First-principles data

Formula; System; Functional; Average length of the stretching bonds [Å]; Cartesian harmonic force constant k coupling the two atoms along their bond [eV/Å²]; d_HB(H···O) [Å]
SiO2(101) (α-cristobalite, 4.9 single silanols/nm²); "band of the O-H stretch of weakly hydrogen-bonded OH bonded to Si (the lower in wavenumber of 2 such; one mode per cell) at the reacting site before the step O-H* + Ir(MeCp)(chd) → O-Ir(chd)* + MeCpH (chd = 1,3-cyclohexadiene), slab model with a cell area of 1.6 nm²"; r2SCAN+rVV10; 0.968; 47.1; 2.30